formula  space group  functional  remark  energy of mixing from Cu2HgGeS4 and Cu2HgGeTe4 in the I-42m structure [meV/atom]
HgCu2GeTeS3  Cm  HSE06  doubtful: it includes the strain energy of another functional's geometry  28.37